{"formula": "bare Ru(0001)", "case": "tris(dimethylamino)silane adsorbed on a full inhibitor layer of (dimethylamino)trimethylsilane (bound by SiMe3(NMe2) → SiC5H14N* + ½ H2; 1.9 per nm²), less one molecule per cell,, 1.57 nm² cell, gas at 10 Pa", "xc": "transition-state theory on r²SCAN+rVV10", "remark": "not checked against measurements; with estimated vibrations", "log10 of the equilibrium fractional coverage by the intact molecule, ignoring reactions (250 °C)": -1.7}
{"formula": "gaseous pyrrole", "xc": "ωB97M-V//ωB97X-D3(BJ)", "change in the cation's energy on relaxing from the neutral's geometry [eV]": -0.20}
{"formula": "c-boron arsenide", "case": "Li diffusing interstitially, path: the lowest for long-range travel, charge +1", "xc": "hybrid DFT (HSE06)", "remark": "not checked against measurements", "migration barrier [eV]": 1.42, "migration volume (positive if pressure raises the barrier) [Å³]": 2.7, "slope of the migration barrier with tensile biaxial strain in the (001) plane [meV/%]": -37, "slope of the migration barrier with tensile strain under uniaxial stress along [110] (minimum over orientations) [meV/%]": -42, "slope of the migration barrier with tensile strain under uniaxial stress along [110] (maximum over orientations) [meV/%]": 5}
{"formula": "the gas-phase dissociative electron attachment e⁻ + CoMe2 → CoMe⁻ + CH3", "xc": "PBE0-D3(BJ)//ωB97X-D3(BJ)", "remark": "not checked against measurements; a ground state's spin is unsure", "thermochemical threshold energy at 0 K [eV]": 1.50}
{"formula": "the aqueous cleavage of the Si-Si bond of SiH2-Si on an edge of a ten-atom cage cut from silicon and capped with H, as on a (100) face (a cluster model of silicon) by water", "case": "3 further explicit waters, in pure water, direct path with no adduct", "xc": "PBE0-D3(BJ)/SMD//B3LYP-D4", "remark": "this method missed its lab check; rough, as its top isn't a saddle", "Gibbs energy barrier at 25 °C (largest rise from the reactants or any minimum reached first) [kJ/mol]": 126.8, "log10 of the Eyring rate per bond in s⁻¹ (25 °C, in pure water)": -9.4}
{"formula": "am-SiO2 with a surface concentration of 4.1 Si-CH3 moieties per nm²", "case": "surface C atom (bonded to 3 H; 1.0 Å below the adsorbate-free surface's top heavy atom) beside reacted atomic F (bonded to the surface, from which CH3 came loose), coverage 0.69 per nm²", "xc": "HSE06 ΔSCF on r²SCAN+rVV10 geometries", "remark": "its lab check passed, but had no case like this; one small patch, and a learned potential made the glass; other products may be lower; less sure, as electrons probably drifted into a level that the hole pulls down; about the mean of a spin-split line", "core-level C 1s binding energy (from the vacuum level of the adsorbate-free surface, calibrated to one measured line) [eV]": 290.31}
{"formula": "H2O on clean Ni(111)", "case": "coverage 1.20 per nm², intact", "xc": "rev-vdW-DF2", "shortest bond from adsorbate O to surface Ni [Å]": 2.13}
{"formula": "non-crystalline Ta2O5 with 4.7 surface OH groups per square nanometer", "case": "reaction HfCpCl3 → Hf(C5H5)Cl2* + Cl* (HfCpCl3 = trichloro(cyclopentadienyl)hafnium), 1.27 nm² cell, gas at 10 Pa", "xc": "transition-state theory on ωB97M-V//r²SCAN+rVV10", "remark": "r2SCAN+rVV10 missed its lab check on sticking probabilities; includes a surface proton's move; one patch of a glass that a learned potential made; the product can fall back, so it assumes a further step that takes 1 s; the saddle may be that of another motion; the slab has a lower form", "log10 of the net rate per site in s⁻¹, ignoring competing reactions (150 °C)": -2.0, "log10 of the net rate per site in s⁻¹, ignoring competing reactions (250 °C)": -1.5, "log10 of the net rate per site in s⁻¹, ignoring competing reactions (350 °C)": -1.2, "log10 of the net rate per site in s⁻¹, ignoring competing reactions (450 °C)": -2.1}
{"formula": "amorphous mixed oxide of indium, gallium and zinc in the atomic proportions 5:1:3", "case": "Zn atom (bonded to 4 O; 3.98 Å from the defect) at an O vacancy holding two H (charge +2; as one H on metal and a hydroxyl; the missing O was bonded to 3 In and 1 Zn; nearest metals In at 2.0 Å, In at 2.5 Å, In at 2.6 Å, Zn at 2.6 Å and In at 3.6 Å)", "xc": "DFT (r2SCAN)", "remark": "not checked against measurements; a learned potential made the glass; without the cell's charged background, about 0.2 eV higher per unit of positive charge; with the core hole its sign may differ", "initial-state Zn 1s binding-energy shift (relative to its element's mean in the defect-free film) [eV]": 0.22, "initial-state Zn 1s binding-energy shift (relative to the same atom without the defect) [eV]": 0.21}
{"formula": "reaction RhBr(CO)⁺(g) → Rh(CO)⁺(g) + Br(g)", "xc": "ωB97M-V//ωB97X-D3(BJ)", "remark": "not checked against measurements", "dissociation energy at 0 K [eV]": 1.44}
{"formula": "amorphous mixed oxide of indium, gallium and zinc in the atomic proportions 1:1:4", "case": "Ga atom (bonded to 4 O at 1.81 to 1.96 Å), defect-free, quenched sample 4", "xc": "LAK on r²SCAN geometries", "remark": "such values missed their lab check; a learned potential made the glass", "quadrupole coupling C_Q of ⁷¹Ga [MHz]": -24.2}
{"formula": "hydroxylated m-HfO2(-111) slab with 2.3 singly coordinated and 2.3 bridge-bonded OH groups per nm² of surface", "case": "Ru atom (bonded to 10 C) of intact adsorbed RuCp2, coverage 0.76 per nm²", "xc": "PBEsol ΔSCF on r²SCAN+rVV10 geometries", "remark": "not checked against measurements; less sure for a transition metal in a compound", "core-level Ru 3d5/2 binding-energy shift (relative to Ru bonded to 10 C in gaseous RuCp2) [eV]": -0.36}
{"formula": "SiN(CH3)2_ads + H_ads → HN(CH3)2_ads + Si_ads on silicon-terminated PtSi(011) (lattice constants b < a < c)", "xc": "harmonic transition-state theory on rev-vdW-DF2", "remark": "this method missed its lab check on barriers; the saddle is only one stage's, and another may be higher; DFT didn't follow the whole path", "log10 of the forward rate constant in s⁻¹ (200 °C, per site at unit coverages)": -3.4, "log10 of the forward rate constant in s⁻¹ (300 °C, per site at unit coverages)": -0.2, "log10 of the forward rate constant in s⁻¹ (400 °C, per site at unit coverages)": 2.0, "log10 of the backward rate constant in s⁻¹ (300 °C, per site at unit coverages)": 3.1}
{"formula": "bilayer of α-In2Se3-type In2S3 (fourfold side up) on α-In2Se3-type In2S3 (fourfold side down) midway between AbBcA BaCcB and AbBcA CbAaC stacking", "case": "sites lettered from the bottom, anions in capitals, doped by two symmetric gates, carriers at 300 K, atoms held fixed", "xc": "r²SCAN+rVV10", "remark": "not checked against measurements", "electronic free energy relative to AbBcA BaCcB stacking with 3×10¹³ electrons per cm² [meV per unit cell]": 21.13}
{"formula": "CuAu-I ordered InGaAs2", "sg": "P-4m2", "case": "antisite Ga on the As sublattice, net spin 0 μB at charge 0 and 1 μB at charge -1", "xc": "DD-r²SCAN + one-dimensional multiphonon theory with HSE06 coupling", "remark": "other routes probably dominate; depends on where the coupling is taken; such values missed their lab check badly, and real capture can be far faster", "direct multiphonon capture cross-section at 300 K (electron capture at charge 0) [cm²]": 4.5e-24}
{"formula": "amorphous Si3N4 with 4.3 NH2 and 4.3 NH per nm²", "case": "reaction [C5H7O2]* + RuO4 → [C5H7O2]O2RuO2* at a full inhibitor layer of acetylacetone (enol) (bound by Hacac + NH2* → C5H7O2* + NH3; 3.4 per nm²), less one molecule per cell,, 1.16 nm² cell, gas at 10 Pa", "xc": "transition-state theory on optB88-vdW//r²SCAN+rVV10", "remark": "not checked against measurements; an unconfirmed saddle; its edge-sharing tetrahedra may be unusually reactive; one patch of a glass that a learned potential made; the slab has a lower form; with estimated vibrations", "Arrhenius activation energy of the reaction from the adsorbed state (250 °C) [eV]": 0.30, "log10 of the rate constant of the reaction from the adsorbed state in s⁻¹ (250 °C)": 8.8, "log10 of the reverse rate constant in s⁻¹ (250 °C)": 1.3, "log10 of the forward rate per site in s⁻¹, ignoring the reverse reaction (250 °C)": 3.2}